Simulation summary

crystal, symmetry, case, measured, method, result
orthorhombic LaSeI, "Pmmn, no. 59", -, -, GGA-PBE, density 4.10 g cm⁻³; decomposition energy (negative if stable) 5 meV/atom; cohesive energy per atom 4.54 eV atom⁻¹
orthorhombic ZrFeSi, "Pnma, no. 62", spin-restricted, -, r²SCAN, density 6.58 g cm⁻³; cohesive energy per atom 5.63 eV atom⁻¹; density of states at the Fermi level 0.32 per eV per atom
trigonal Ba5Fe11BO23, "P3, no. 143", -, -, r²SCAN, density 4.77 g cm⁻³; decomposition energy (negative if stable) 39 meV/atom; cohesive energy per atom 5.46 eV atom⁻¹
trigonal Mg7Fe4O8(OH)10, "P3m1, no. 156", -, -, r2SCAN+rVV10, density 3.36 g cm⁻³; decomposition energy (negative if stable) 47 meV/atom; cohesive energy per atom 4.68 eV atom⁻¹
monoclinic TlSr(NO2)3, "Cm, no. 8", -, -, r²SCAN, density 3.93 g cm⁻³; decomposition energy (negative if stable) 171 meV/atom; cohesive energy per atom 4.06 eV atom⁻¹
trigonal LuCuZn3Te5, "P3m1, no. 156", -, -, r²SCAN, density 6.34 g cm⁻³; decomposition energy (negative if stable) 19 meV/atom; cohesive energy per atom 3.12 eV atom⁻¹
tetragonal CrVN2, "P4/mmm, no. 123", -, -, r²SCAN, density 6.09 g cm⁻³; decomposition energy (negative if stable) 93 meV/atom; cohesive energy per atom 5.45 eV atom⁻¹; density of states at the Fermi level 0.46 per eV per atom
rhombohedral RbCN, "R3m, no. 160", -, "RbCN (cubic, Fm-3m): density = 2.3 g/cm³ (298 K)", r²SCAN, density 2.83 g cm⁻³; decomposition energy (negative if stable) 111 meV/atom; cohesive energy per atom 4.74 eV atom⁻¹
Li2PbGeI6, P-1, -, -, r²SCAN, density 4.68 g cm⁻³; decomposition energy (negative if stable) 60 meV/atom; cohesive energy per atom 2.56 eV atom⁻¹
hexagonal RbAuTe, "P63/mmc, no. 194", -, -, r²SCAN, density 6.71 g cm⁻³; decomposition energy (negative if stable) 18 meV/atom; cohesive energy per atom 2.92 eV atom⁻¹; density of states at the Fermi level 0.02 per eV per atom
tetragonal Fe4Co4C, "I4/mmm, no. 139", -, -, r²SCAN, density 7.96 g cm⁻³; decomposition energy (negative if stable) 207 meV/atom; cohesive energy per atom 5.01 eV atom⁻¹; density of states at the Fermi level 0.44 per eV per atom
cubic BaFeO3, -, -, BaFeO3 (perovskite type): density = 6.303 g/cm³ (X-ray cell volume), r2SCAN+U, density 6.44 g cm⁻³; decomposition energy (negative if stable) 46 meV/atom; density of states at the Fermi level 0.17 per eV per atom
triclinic mercury(II) orthoborate (Hg3(BO3)2), "P-1, no. 2", -, -, r2SCAN+rVV10, density 7.44 g cm⁻³; decomposition energy (negative if stable) 85 meV/atom; cohesive energy per atom 4.27 eV atom⁻¹
K2LaNbO4(O2), P-421m, -, -, r²SCAN, density 4.15 g cm⁻³; decomposition energy (negative if stable) 65 meV/atom; cohesive energy per atom 5.46 eV atom⁻¹
orthorhombic Fe2Co3, "Pnma, no. 62", -, -, GGA-PBE, density 8.40 g cm⁻³; decomposition energy (negative if stable) 28 meV/atom; cohesive energy per atom 5.00 eV atom⁻¹; density of states at the Fermi level 0.81 per eV per atom
Hg3O2Cl2, I213, -, "Hg3O2Cl2 (monoclinic, P21/c): density = 8.53 g/cm³ (black form)", r²SCAN, density 7.12 g cm⁻³; cohesive energy per atom 1.88 eV atom⁻¹